Al2PSb in Ima2, no. 46, arsenic substituting for phosphorus (As_P) (site 2 of 2), 1 in 8; PET-MAD-S 1.6 (machine-learned potential); substitutional energy 0.08 eV
K3Au3Sb2 in R-3m, no. 166, barium substituting for potassium (Ba_K) (14-fold site), 1 in 12; PBE+D3 (remark: doubtful: it includes the strain energy of another functional's geometry); substitutional energy -0.69 eV
rutile TiO2 in P42/mnm, Nb substituting for Ti, 1 in 8; AM05 (remark: doubtful: it includes the strain energy of another functional's geometry); substitutional energy 1.20 eV
W3MoSi8 in C2/m, no. 12, tin substituting for silicon (Sn_Si) (site 1 of 3), 1 in 24; PET-OMat-S (machine-learned potential); substitutional energy 2.21 eV
Al3PSb2 in I-4m2, no. 119, selenium substituting for phosphorus (Se_P), 1 in 5; DFT-PBEsol; substitutional energy 0.29 eV
GeSi2 in P3m1, no. 156, arsenic substituting for silicon (As_Si) (next to 4 Si), 1 in 16; DFT (LDA); substitutional energy 0.45 eV
Ti3Mo3Al2C4 in P3m1, W substituting for Mo (site 3 of 3), 1 in 12; DFT (r2SCAN); substitutional energy 0.22 eV
CdCl2 in C2/m, no. 12, indium substituting for cadmium (In_Cd), 1 in 12; PBE+D3(BJ); substitutional energy 0.94 eV
bct In, substitutional magnesium (Mg_In), 1 in 27; DFT (LDA) (remark: doubtful: it includes the strain energy of another functional's geometry); substitutional energy -0.18 eV
LiSrSb in Pnma, no. 62, tellurium substituting for antimony (Te_Sb), 1 in 8; SCAN (remark: doubtful: it includes the strain energy of another functional's geometry); substitutional energy -0.09 eV
B3P2As in Imm2, no. 44, tellurium substituting for arsenic (Te_As), 1 in 5; DFT-PBEsol (remark: doubtful); substitutional energy 2.41 eV
ZrTiN2 in Pm, Mo substituting for Ti (site 1 of 3), 1 in 6; DFT (r2SCAN) (remark: doubtful: it includes the strain energy of another functional's geometry); substitutional energy 2.94 eV
Sb2Se2Te in R3m, Bi substituting for Te, 1 in 7; r2SCAN+D3(BJ); substitutional energy 0.66 eV
InGaP2 in Pm, no. 6, germanium substituting for phosphorus (Ge_P) (site 4 of 6), 1 in 12; DFT-PBEsol; substitutional energy 1.40 eV
CdHgZnS3 in P3m1, no. 156, indium substituting for zinc (In_Zn), under +2% of biaxial strain in the (0001) plane (on the ordered crystal's own axes), 1 in 4; DFT-PBE; substitutional energy 0.61 eV
tetragonal SrC2 in I4/mmm, Ba substituting for Sr, 1 in 8; DFT (r2SCAN); substitutional energy 0.35 eV
InGaSe2 in R3m, no. 160, antimony substituting for selenium (Sb_Se) (next to 3 In), 1 in 14; PET-MAD-S 1.6+D3(BJ) (machine-learned potential); substitutional energy 2.03 eV
SiGe in R-3m, no. 166, antimony substituting for germanium (Sb_Ge), 1 in 14; DFT (LDA) (remark: doubtful: it includes the strain energy of another functional's geometry); substitutional energy 0.93 eV
InGaAlP3 in P3m1, no. 156, germanium substituting for indium (Ge_In), 1 in 4; DFT-PBE; substitutional energy 0.97 eV
Mo2SSe3 in P3m1, no. 156, nitrogen substituting for sulfur (N_S), 1 in 4; r2SCAN+D3(BJ); substitutional energy 1.88 eV
Ga4AlAs5 in R3m, no. 160, cadmium substituting for gallium (Cd_Ga) (site 4 of 4), 1 in 16; DFT (LDA) (remark: doubtful: it includes the strain energy of another functional's geometry); substitutional energy 1.17 eV
InAlSbAs in P3m1, no. 156, cadmium substituting for indium (Cd_In) (next to 3 As and 1 Sb), 1 in 9; PET-OMAD-S (machine-learned potential); substitutional energy 0.35 eV
Al2PAs in P3m1, Sn substituting for Al (next to 3 As and 1 P), 1 in 18; PET-OMat-S (machine-learned potential); substitutional energy 1.37 eV
B4 MgO, indium substituting for magnesium (In_Mg), 1 in 18; DFT-PBE (remark: doubtful: it includes the strain energy of another functional's geometry); substitutional energy 3.92 eV
Si7C in P-43m, no. 215, boron substituting for silicon (B_Si) (next to 1 C), 1 in 28; MACE-MPA-0 (machine-learned potential); substitutional energy 0.31 eV
A15 Ti3Ir in Pm-3n, Co substituting for Ir, 1 in 8; PET-OMat-S (machine-learned potential); substitutional energy 1.86 eV
Hf2Zr2NbN5 in R3m, no. 160, phosphorus substituting for nitrogen (P_N) (next to 3 Hf and 3 Nb), 1 in 20; MACE-MPA-0 (machine-learned potential); substitutional energy 1.86 eV
CdHg2ZnTe4 in I-4, no. 82, gallium substituting for cadmium (Ga_Cd), 1 in 4; rev-vdW-DF2 (remark: doubtful: it includes the strain energy of another functional's geometry); substitutional energy 0.62 eV
HfTaN2 in P-6m2, no. 187, oxygen substituting for nitrogen (O_N), 1 in 18; SevenNet-0 (machine-learned potential); substitutional energy -0.51 eV
WNb3 in Pmmm, no. 47, rhenium substituting for niobium (Re_Nb) (site 2 of 3), under -0.8% of biaxial strain in the (100) plane ({110} on the underlying cubic axes), 1 in 24; DFT-PBEsol; substitutional energy -0.77 eV
SnGeO4 in Cmmm, no. 65, aluminum substituting for germanium (Al_Ge), 1 in 4; PBEsol+D3(BJ)-ATM; substitutional energy -1.56 eV
orthorhombic GeS in Pnma, Se substituting for S, 1 in 16; r2SCAN+rVV10; substitutional energy 0.29 eV